With DFT (PBEsol), we obtain for body-centered cubic Ta (+1.5% (001) biaxial strain) a computed E$_{gap}$ of 0.0 eV. When unstrained Ta (Im-3m) is measured, the band gap is 0 eV (a metal, no gap).

Calculations on ordered Na$_{0.25}$Li$_{0.75}$H (#221) with GW (G0W0 from PBE) yield a computed E$_{gap}$ of 5.4 eV.

With HSE06@PBE, we obtain for Mg3STe2 (I-4m2) a computed E$_{gap}$ of 2.9 eV.

Calculations on Ga4As3Sb (I-42m) with hybrid DFT (HSE06) yield a computed E$_{gap}$ of 1.1 eV. In the lab, GaAs0.75Sb0.25 (alloy, F-43m) shows a band gap of 1.08 eV (film, 300 K, photoemission).